Calculated properties

At the r²SCAN level, a Zn atom (bonded to 4 O; 3.46 Å from the defect) at an O vacancy holding one H (charge +1; as H on metal; the missing O was bonded to 1 In, 1 Ga and 2 Zn; nearest metals Ga at 1.8 Å, Zn at 2.2 Å, In at 2.5 Å, Zn at 2.9 Å and Ga at 3.2 Å) in amorphous In-Ga-Zn oxide (In:Ga:Zn = 1:1:2) (remark: such values missed their lab check; a learned potential made the glass; the sign means little, as η is near 1) shows a quadrupole coupling C_Q of ⁶⁷Zn of 17.3 MHz and a field-gradient asymmetry η of 0.95.

At the r²SCAN level, a Zn atom (bonded to 4 O at 1.88 to 2.10 Å) in amorphous Ga-Zn oxide (Ga:Zn = 1:1) (defect-free, quenched sample 8) (remark: such values missed their lab check; a learned potential made the glass) shows a quadrupole coupling C_Q of ⁶⁷Zn of -27.1 MHz and a field-gradient asymmetry η of 0.56.

According to HSE06 on r²SCAN geometries, a Zn atom (bonded to 4 O; to 5 O without the defect; 2.27 Å from the defect) at an O vacancy (charge +2; the missing O was bonded to 2 In, 1 Ga and 1 Zn; nearest metals Zn at 2.3 Å, In at 2.5 Å, In at 2.7 Å, Ga at 2.9 Å and In at 3.1 Å) in amorphous In-Ga-Zn-O (In:Ga:Zn = 3:1:1) (remark: such values missed their lab check; a learned potential made the glass) has a quadrupole coupling C_Q of ⁶⁷Zn of 18.9 MHz.

At the LAK on r²SCAN geometries level, a Zn atom (bonded to 4 O; 2.40 Å from the defect) at interstitial H (charge -1; as a hydroxyl; nearest metals Zn at 2.3 Å, Zn at 2.4 Å, In at 2.4 Å, Zn at 2.5 Å and Ga at 3.3 Å) in amorphous In-Ga-Zn-O (In:Ga:Zn = 2:1:2) (remark: such values missed their lab check; a learned potential made the glass; it may ionize in a larger cell; metals trap two of the electrons, and in HSE06 such forms are almost never as stable as charge +1) shows a quadrupole coupling C_Q of ⁶⁷Zn of -17.0 MHz.

At the HSE06 on r²SCAN geometries level, a Zn atom (neighbours O at 1.92, 1.97 and 2.07 Å; H at 1.61 Å; nearest metal Zn at 2.76 Å; 1.61 Å from the defect) at interstitial H (charge -1; as H on metal; nearest metals Zn at 1.6 Å, Zn at 1.7 Å, Zn at 2.7 Å, Zn at 2.9 Å and Zn at 3.0 Å) in amorphous Ga-Zn-O with Ga:Zn = 1:5 (remark: such values missed their lab check; a learned potential made the glass; usually not the lowest form at this charge; includes a lasting rearrangement of the glass) shows a quadrupole coupling C_Q of ⁶⁷Zn of 22.4 MHz and a field-gradient asymmetry η of 0.33.

At the HSE06 on r²SCAN geometries level, a Zn atom (bonded to 4 O at 1.93 to 2.08 Å) in amorphous In-Ga-Zn-O (In:Ga:Zn = 2:3:1) (pristine structure from quench run 5) (remark: such values missed their lab check; a learned potential made the glass; the sign means little, as η is near 1) shows a quadrupole coupling C_Q of ⁶⁷Zn of 17.4 MHz.

According to HSE06 on r²SCAN geometries, a Zn atom (bonded to 4 O; 2.33 Å from the defect) at interstitial H (charge -1; as a hydroxyl; nearest metals In at 2.2 Å, Zn at 2.3 Å, Zn at 2.3 Å, Zn at 2.5 Å and Zn at 2.8 Å) in amorphous In-Zn-O with In:Zn = 1:1 (remark: such values missed their lab check; a learned potential made the glass; it may ionize in a larger cell; metals trap two of the electrons, and in HSE06 such forms are almost never as stable as charge +1) has a quadrupole coupling C_Q of ⁶⁷Zn of 27.7 MHz.

At the r²SCAN level, a Zn atom (bonded to 4 O; to 5 O without the defect; 2.35 Å from the defect) at interstitial H (charge +1; as a hydroxyl; nearest metals Zn at 2.3 Å, In at 2.5 Å, In at 2.6 Å, In at 2.8 Å and In at 2.9 Å) in amorphous In-Zn-O with In:Zn = 1:2 (remark: such values missed their lab check; a learned potential made the glass) shows a quadrupole coupling C_Q of ⁶⁷Zn of 18.8 MHz and a field-gradient asymmetry η of 0.09.

According to r²SCAN, a Zn atom (neighbours O at 1.91, 1.94 and 2.03 Å; H at 1.65 Å; nearest metal Zn at 2.86 Å; 1.65 Å from the defect) at interstitial H (charge -1; as H on metal; nearest metals Zn at 1.7 Å, Zn at 1.7 Å, Zn at 2.1 Å, Zn at 2.6 Å and In at 3.1 Å) in amorphous In-Zn oxide (In:Zn = 1:5) (remark: such values missed their lab check; a learned potential made the glass; usually not the lowest form at this charge) has a quadrupole coupling C_Q of ⁶⁷Zn of -18.4 MHz and a field-gradient asymmetry η of 0.57.

According to r²SCAN, a Zn atom (bonded to 3 O at 1.89 to 1.93 Å) in amorphous In-Ga-Zn-O (In:Ga:Zn = 2:1:3) (pristine structure from quench run 7) (remark: such values missed their lab check; a learned potential made the glass) has a quadrupole coupling C_Q of ⁶⁷Zn of 51.9 MHz and a field-gradient asymmetry η of 0.06.

According to r²SCAN, a Zn atom (neighbours O at 1.90, 1.92 and 1.95 Å; H at 1.74 Å; nearest metal In at 2.84 Å; 1.74 Å from the defect) at interstitial H (charge -1; as H on metal; nearest metals Zn at 1.7 Å, In at 2.2 Å, In at 2.4 Å, Zn at 3.1 Å and In at 3.1 Å) in amorphous In-Zn oxide (In:Zn = 5:1) (remark: such values missed their lab check; a learned potential made the glass; usually not the lowest form at this charge; includes a lasting rearrangement of the glass; the sign means little, as η is near 1) has a quadrupole coupling C_Q of ⁶⁷Zn of -19.7 MHz and a field-gradient asymmetry η of 0.98.

At the r²SCAN level, a Zn atom (bonded to 4 O; 3.88 Å from the defect) at interstitial H (charge -1; as H on metal; nearest metals Zn at 1.7 Å, In at 2.0 Å, Zn at 2.8 Å, In at 3.3 Å and Zn at 3.4 Å) in amorphous In-Ga-Zn-O (In:Ga:Zn = 1:1:4) (remark: such values missed their lab check; a learned potential made the glass; usually not the lowest form at this charge) shows a quadrupole coupling C_Q of ⁶⁷Zn of -28.5 MHz and a field-gradient asymmetry η of 0.64.

At the r²SCAN level, a Zn atom (bonded to 5 O; 3.05 Å from the defect) at an O vacancy (charge +2; the missing O was bonded to 1 In and 2 Ga; nearest metals In at 2.2 Å, Ga at 2.4 Å, Ga at 2.8 Å, Ga at 2.9 Å and Zn at 3.0 Å) in amorphous In-Ga-Zn oxide (In:Ga:Zn = 1:3:2) (remark: such values missed their lab check; a learned potential made the glass) shows a quadrupole coupling C_Q of ⁶⁷Zn of -17.9 MHz and a field-gradient asymmetry η of 0.84.

According to LAK on r²SCAN geometries, a Zn atom (bonded to 5 O; to 4 O without the defect; 2.47 Å from the defect) at interstitial H (charge -1; as a hydroxyl; nearest metals Zn at 2.5 Å, Ga at 2.5 Å, Zn at 2.6 Å, Ga at 2.8 Å and Ga at 3.0 Å) in amorphous Ga-Zn-O with Ga:Zn = 5:1 (remark: such values missed their lab check; a learned potential made the glass; metals trap two of the electrons) has a quadrupole coupling C_Q of ⁶⁷Zn of 20.4 MHz.

According to r²SCAN, a Zn atom (bonded to 4 O; 3.90 Å from the defect) at interstitial H (charge +1; as a hydroxyl; nearest metals Zn at 2.6 Å, In at 2.6 Å, Ga at 2.6 Å, In at 2.7 Å and Zn at 2.8 Å) in InGaZnO₄ (amorphous) (remark: such values missed their lab check; a learned potential made the glass; includes a lasting rearrangement of the glass; the sign means little, as η is near 1) has a quadrupole coupling C_Q of ⁶⁷Zn of 25.0 MHz and a field-gradient asymmetry η of 0.95.

According to LAK on r²SCAN geometries, a Zn atom (bonded to 3 O; 3.61 Å from the defect) at an O vacancy with one H 3.6 Å away (charge -1; as H on metal; the missing O was bonded to 3 In and 1 Ga; the metals nearest to the vacant site are Zn at 1.5 Å, Ga at 1.6 Å, In at 2.5 Å, Zn at 2.8 Å and Zn at 3.5 Å) in amorphous In-Ga-Zn-O (In:Ga:Zn = 3:1:2) (remark: such values missed their lab check; a learned potential made the glass; it may ionize in a larger cell; metals trap two of the electrons, and in HSE06 such forms are almost never as stable as charge +1) has a quadrupole coupling C_Q of ⁶⁷Zn of 50.4 MHz.

According to HSE06 on r²SCAN geometries, a Zn atom (bonded to 4 O at 1.91 to 2.07 Å) in amorphous Ga-Zn-O with Ga:Zn = 1:2 (pristine structure from quench run 3) (remark: such values missed their lab check; a learned potential made the glass; the sign means little, as η is near 1) has a quadrupole coupling C_Q of ⁶⁷Zn of -25.4 MHz.

At the r²SCAN level, a Zn atom (bonded to 4 O at 1.94 to 2.03 Å) in amorphous Ga-Zn-O with Ga:Zn = 2:1 (pristine structure from quench run 5) (remark: such values missed their lab check; a learned potential made the glass) shows a quadrupole coupling C_Q of ⁶⁷Zn of 10.9 MHz and a field-gradient asymmetry η of 0.02.

According to r²SCAN, a Zn atom (bonded to 4 O at 1.98 to 2.01 Å) in amorphous In-Ga-Zn-O (In:Ga:Zn = 1:2:1) (pristine structure from quench run 6) (remark: such values missed their lab check; a learned potential made the glass) has a quadrupole coupling C_Q of ⁶⁷Zn of 26.0 MHz and a field-gradient asymmetry η of 0.24.

According to LAK on r²SCAN geometries, a Zn atom (bonded to 4 O; 3.78 Å from the defect) at an O vacancy (charge +2; the missing O was bonded to 2 In and 1 Ga; nearest metals Ga at 1.8 Å, In at 2.4 Å, In at 2.6 Å, Zn at 3.2 Å and In at 3.5 Å) in amorphous In-Ga-Zn-O (In:Ga:Zn = 5:1:6) (remark: such values missed their lab check; a learned potential made the glass) has a quadrupole coupling C_Q of ⁶⁷Zn of -19.2 MHz.

At the r²SCAN level, a Zn atom (bonded to 5 O at 2.00 to 2.48 Å) in amorphous In-Ga-Zn-O (In:Ga:Zn = 5:1:3) (pristine structure from quench run 6) (remark: such values missed their lab check; a learned potential made the glass) shows a quadrupole coupling C_Q of ⁶⁷Zn of 9.6 MHz and a field-gradient asymmetry η of 0.87.

At the r²SCAN level, a Zn atom (bonded to 4 O; 3.62 Å from the defect) at interstitial H (charge +1; as a hydroxyl; nearest metals In at 2.6 Å, In at 2.7 Å, In at 3.0 Å, In at 3.1 Å and In at 3.1 Å) in amorphous In-Zn oxide (In:Zn = 2:1) (remark: such values missed their lab check; a learned potential made the glass; includes a lasting rearrangement of the glass) shows a quadrupole coupling C_Q of ⁶⁷Zn of 33.9 MHz and a field-gradient asymmetry η of 0.72.

At the r²SCAN level, a Zn atom (bonded to 4 O at 1.88 to 2.00 Å) in amorphous In-Ga-Zn oxide (In:Ga:Zn = 4:1:1) (defect-free, quenched sample 5) (remark: such values missed their lab check; a learned potential made the glass) shows a quadrupole coupling C_Q of ⁶⁷Zn of -19.8 MHz and a field-gradient asymmetry η of 0.55.

According to r²SCAN, a Zn atom (bonded to 4 O; to 5 O without the defect; 2.33 Å from the defect) at an O vacancy with one H 3.7 Å away (charge -1; as H on metal; the missing O was bonded to 1 In, 1 Ga and 2 Zn; the metals nearest to the vacant site are Zn at 1.6 Å, In at 2.0 Å, In at 2.2 Å, Zn at 2.3 Å and Ga at 3.0 Å) in amorphous In-Ga-Zn-O (In:Ga:Zn = 4:2:3) (remark: such values missed their lab check; a learned potential made the glass; it may ionize in a larger cell; metals trap two of the electrons, and in HSE06 such forms are almost never as stable as charge +1) has a quadrupole coupling C_Q of ⁶⁷Zn of 15.8 MHz and a field-gradient asymmetry η of 0.85.